At the HSE level, the C–N complex (C_Si–N_i) in diamond cubic Si (No. 227) (charge 0, spin 1/2, about C1 symmetry, nucleus: Si with 1 N at 1.73 Å, 1 C at 1.91 Å and 1 Si at 2.37 Å, with the most spin) (remark: the isotropic part lacks core polarization) shows a ²⁹Si A-tensor principal component of least magnitude of -194 MHz, an intermediate-magnitude principal value of the ²⁹Si hyperfine tensor of -195 MHz and a silicon-29 hyperfine interaction along the principal axis of strongest coupling of -340 MHz.
According to ωB97X-D3(BJ), the transition state for the gas-phase protolysis reaction AlH(CH3)2 + HCl → AlH(CH3)Cl + CH4 (reaction path with 2S+1 = 1) has a r_H–C (forming bond) of 1.67 Å and a Mayer bond index for the forming H-C bond of 0.19.
At the harmonic transition-state theory on optB88-vdW//rev-vdW-DF2 level, the reaction SiH3Cl* → SiH3* + Cl* on Si-terminated C54-TiSi2(111) precovered with 10.3 Cl per nm² (1.36 nm² cell) (remark: the same calculation in rev-vdW-DF2 missed its lab check on clean surfaces' barriers; the surface itself rearranges; the layer rearranges into a lower form than its reference; the layer has a lower arrangement that the search missed; the barrier may be too high, as the path starts above the reactants' lowest state; counts from the reactant's rearranged layer; the top may be too high, as its layer is in a higher form than the reactant's; may include a further rebuilding of the surface) shows a log10 k_fwd (s⁻¹) at 200 °C of -17.0, a log10 k_fwd (s⁻¹) at 300 °C of -12.2, a log10 k_fwd (s⁻¹) at 400 °C of -8.9 and a log10 of the reverse reaction rate per site in s⁻¹ at unit coverages and 300 °C of -3.0.
At the HSE06 on r2SCAN+rVV10 geometries level, an M-phase (P21/c) ZrO2 (100) film with 3 layers of metal ions and vacuum on both sides (pristine surface) (remark: not checked against measurements; the k-mesh can miss a band edge) shows an E_vac − E_VBM at the surface with the higher E_vac of 7.65 eV, a surface ionization potential on the side where the vacuum level lies lower of 6.41 eV, an EA (higher-vacuum-level surface) of 3.39 eV, an EA (lower-vacuum-level face) of 2.15 eV and a calculated band-gap energy (counting any surface states) of 4.27 eV.
According to ωB97X-D3(BJ), gaseous Mo(EtCp)H2⁺ (triplet, rearranged, cation of: (ethylcyclopentadienyl)dihydridomolybdenum) has a Mo-C distance (min.) of 2.229 Å and a Mo-H distance (min.) of 1.794 Å.
According to r2SCAN+rVV10, the etch step *Hf + *OH + HBr(g) → *Hf-Br + H2O(g) (HBr turning OH into H2O) on hydroxylated monoclinic HfO2(-111) with 2.3 terminal OH, 2.3 bridging OH and 2.3 H2O per nm² (A = 1.31 nm² per surface cell) has a zero-point vibrational energy correction to the overall reaction energy, separated reactants to separated products of 0.04 eV.
According to B2GP-PLYP-D3(BJ)//ωB97X-D3(BJ), the gas-phase ion-pair formation e⁻ + EtCOMe → CH3CH2CO⁺ + CH3⁻ + e⁻ (parent molecule: 2-butanone) (remark: not checked against measurements) has a thermodynamic threshold energy at 0 K of 10.23 eV.
At the ωB97X-D3(BJ) level, gaseous c-C4H2F6⁻ (doublet, much stretched, anion of: 1,1,2,2,3,3-hexafluorocyclobutane) (remark: the ion is at best metastable) shows a least positive Hirshfeld charge at a single F center of -0.48 e, a most positive Hirshfeld charge on a single F atom of -0.10 e, a lowest Hirshfeld spin population on a single F atom of 0.02 and a most positive spin population of an individual fluorine atom from Hirshfeld analysis of 0.27.
According to ωB97M-V//r2SCAN+rVV10, the reaction C2H5O* → C2H4 + O* + H* at a full inhibitor layer of ethanol (bound by EtOH + OH* → C2H5O* + H2O; 4.7 per nm²) on amorphous Ta2O5 with 4.7 OH/nm² (slab cell with a surface area of 1.27 nm²) (remark: r2SCAN+rVV10 missed its lab check on layers' densities and losses; one patch of a glass that a learned potential made; the slab has a lower form) has an activation energy barrier of 2.34 eV, an energy change of reaction, with the products still adsorbed of 1.41 eV, a reaction energy including product desorption of 1.78 eV and a product desorption energy of 0.37 eV.
According to r2SCAN-D4//PBE0-D3(BJ), the gas-phase reaction [Bi(OSiMe3)3]2 → 2 Bi(OSiMe3)3 (remark: not checked against measurements) has a ΔH_298K of dissociation of 88.8 kJ/mol.
At the LAK on r2SCAN geometries level, an O atom (bonded to 1 In and 2 Ga; 2.89 Å from the defect) at interstitial H (charge -1; as a hydroxyl; nearest metals Ga at 2.5 Å, Ga at 2.7 Å, In at 2.8 Å, Ga at 3.2 Å and Zn at 3.2 Å) in amorphous InGaZnO4 (remark: such values missed their lab check; a learned potential made the glass; it may ionize in a larger cell; metals trap two of the electrons, and in HSE06 such forms are almost never as stable as charge +1; includes a lasting rearrangement of the glass) shows a ¹⁷O C_Q of 5.57 MHz.
According to optB88-vdW//rev-vdW-DF2, c-CH2CH2CH2CH2CH2CH2/Co(0001) (remark: the same calculation in rev-vdW-DF2 missed its lab check on binding energies) has a harmonic-oscillator adsorption free energy at 10 Pa, 200 °C of 0.38 eV, a harmonic-oscillator adsorption free energy at 10 Pa, 300 °C of 0.60 eV and a harmonic-oscillator adsorption free energy at 10 Pa, 400 °C of 0.82 eV.
At the HISS level, interstitial H in amorphous In-Ga oxide (In:Ga = 1:2) (180-atom sample no. 3) (remark: a learned potential made the glass; the activation energy is too high, to judge by measurements) shows an activation energy for long-range migration out of the deepest trap site, charge +1 of 1.27 eV.
According to B2GP-PLYP-D3(BJ)//ωB97X-D3(BJ), gaseous La(SH)3 (name: tris(sulfanyl)lanthanum) (remark: not checked against measurements) has a vertical IE of 9.21 eV, an adiabatic ionization energy (AIE) of 8.32 eV, an EA_vert of 1.12 eV, an electron affinity (adiabatic) of 1.30 eV and an anion vertical electron detachment energy (VEDE) of 1.62 eV.
At the DD-PBE0 level, interstitial H in amorphous In-Zn oxide (In:Zn = 1:1) (162-atom sample no. 5) (remark: a learned potential made the glass; the activation energy is too high, to judge by measurements) shows an activation energy for long-range migration out of the deepest trap site, charge +1 of 1.38 eV.
According to r²SCAN, an O atom (bonded to 4 In; 3.93 Å from the defect) at an O vacancy (charge 0; the missing O was bonded to 1 In, 1 Ga and 2 Zn; nearest metals Ga at 1.7 Å, In at 1.9 Å, Zn at 2.0 Å, Zn at 2.6 Å and Ga at 2.8 Å) in amorphous multicomponent oxide with In, Ga and Zn cations in a mole ratio of 2:1:3 (remark: not checked against measurements; a learned potential made the glass; it may ionize in a larger cell; with the core hole its sign may differ) has an initial-state O 1s core-level shift (CLS) from the mean O binding energy in the defect-free film of -0.06 eV and an initial-state O 1s core-level shift (CLS) from the same atom's binding energy in the pristine structure of -0.12 eV.